Computed values

α-quartz silica, Al-F pair (Al(Si)–F(i)), charge +1, spin 1/2, about C1 symmetry, nucleus: O with 1 Si at 1.66 Å and 1 Al at 1.74 Å, with the most spin
functional: hybrid DFT (HSE06)
remark: a lower, rearranged state exists; HSE06, which gave the structure, may spread the hole too far
isotropic hyperfine interaction with the oxygen-17 nucleus: -34.9 MHz
¹⁷O axial hyperfine parameter b with A∥ = a + 2b: -85.3 MHz
∫(ρ↑ − ρ↓) dV over the atom's Voronoi cell: 0.536 electrons
s-orbital spin population in the atom's PAW sphere: 0.008 electrons
Np↑ − Np↓ in the atom's PAW sphere: 0.448 electrons